Calculations on an O atom (bonded to C and Al) of intact adsorbed AlMe2(OiPr) on α-cristobalite SiO$_2$(101) slab terminated by 2.4 Me3SiO and 2.4 OH groups per nm² of surface (adsorption density 0.61 nm⁻²) with HSE06 ΔSCF on r2SCAN+rVV10 geometries (remark: not checked against measurements; one of several forms of this termination) yield an O 1s CLS vs. the central O of C–O–Al in gaseous Me2AlOiPr of -1.72 eV.

With PBEsol ΔSCF on r2SCAN geometries, we obtain for Si on Hf's site next to a vacancy of O in monoclinic HfO2 (space group P21/c) (charge -2, on the O site with 3 Hf at 2.04 to 2.14 Å, atom: O with 1 Si at 1.76 Å and 2 Hf at 2.05 to 2.17 Å, 1.8 Å from the defect) (remark: such values missed their lab check) an O 1s binding energy shift with respect to the corresponding site in the pristine bulk of -0.21 eV and an O 1s XPS chemical shift vs. the mean of all oxygen sites in the defect-free crystal of -0.44 eV.

Calculations on an O atom (of a hydroxyl; neighbours Ga at 1.96 Å (which has 4 O), In at 2.23 Å (5 O), Zn at 2.25 Å (4 O); H at 0.969 Å; 0.97 Å from the defect) at interstitial H (charge -1; as a hydroxyl; nearest metals Ga at 2.4 Å, Zn at 2.6 Å, In at 2.6 Å, Ga at 3.0 Å and Ga at 3.1 Å) in low-density amorphous structure of InGaZnO$_4$ at 4.75 grams per cubic centimetre with r2SCAN ΔSCF (remark: a learned potential made the glass; metals trap two of the electrons, and in HSE06 such forms are almost never as stable as charge +1; includes a lasting rearrangement of the glass; without the cell's charged background, about 0.2 eV higher per unit of positive charge) yield an O 1s binding energy relative to the average for oxygen in the defect-free film of 1.86 eV.

With RPBE ΔSCF on r2SCAN+rVV10 geometries, we obtain for an O atom (bonded to C) of intact adsorbed CO2 on 0.25 ML O(hcp)/Ru(0001)-(2×2) (adsorption density 0.99 nm⁻²) (remark: not checked against measurements) an O 1s CLS vs. C-bonded O in gas-phase CO$_2$ (WF of the adsorbate-free surface added) of -2.25 eV.

Calculations on Pt substituting for Al (Pt$_{Al}$) in α-Al$_2$O$_3$ (space group R-3c) (charge +1, atom: O with 3 Al at 1.89 to 2.06 Å and 1 Pt at 2.00 Å, 2.0 Å from the defect) with HSE06 ΔSCF on r2SCAN geometries (remark: such values missed their lab check) yield an O 1s XPS chemical shift relative to the defect-free host of 1.02 eV.

With LAK ΔSCF on r2SCAN geometries, we obtain for an O atom (neighbours In at 2.07 Å (which has 6 O), In at 2.10 Å (6 O), In at 2.10 Å (5 O); 2.62 Å from the defect) at interstitial H (charge -1; as H on metal; nearest metals In at 1.8 Å, In at 2.1 Å, In at 3.1 Å, In at 3.5 Å and In at 3.7 Å) in amorphous In-Ga oxide (In:Ga = 3:1) (remark: not checked against measurements; a learned potential made the glass; usually not the lowest form at this charge; without the cell's charged background, about 0.2 eV higher per unit of positive charge) an O 1s binding energy relative to the average for oxygen in the defect-free film of -0.77 eV.

With r2SCAN ΔSCF, we obtain for an oxygen divacancy (v$_{O}$–v$_{O}$) in bixbyite In$_2$O$_3$ (charge +2, atom: O with 4 In at 2.14 to 2.24 Å, 2.7 Å from the defect) (remark: such values missed their lab check) an O 1s XPS chemical shift relative to the defect-free host of 0.93 eV, an initial-state term of ΔE$_B$(O 1s) (defective minus perfect crystal) of 1.11 eV and a final-state term of the O 1s CLS (referenced to the defect-free bulk) of -0.18 eV.

With LAK ΔSCF on r2SCAN geometries, we obtain for an O atom (bonded to 2 Hf at 1.99 to 2.12 Å and 1 Ru at 2.30 Å; 1.9 Å into the amorphous HfO2 from the electrode's outer plane) in a stack of Ru(0001)/a-HfO$_2$/Ru(0001) (remark: atoms' shifts narrowly missed their lab check; one small model of the interface; the stack has a lower, rebuilt form; the shift's zero is unsure by a few tenths of an eV) an O 1s binding energy shift relative to the average in amorphous HfO$_2$ at 3 to 5.5 Å from the metal of 0.05 eV.